Computed values

Formula, Case, Theory, Remark, W-H bond distance [Å], Shortest W–W bond [Å], Longest W–W bond length [Å]
clean W(110), "surface W atom (bonded to H and 10 W; level with the adsorbate-free surface's top heavy atom; one of 3 alike) beside reacted H2Se (split into Se (on W) and 2 × H (on W)), areal coverage of 0.88 per square nanometer", r2SCAN+rVV10, other products may be lower, 1.91, 2.68, 3.16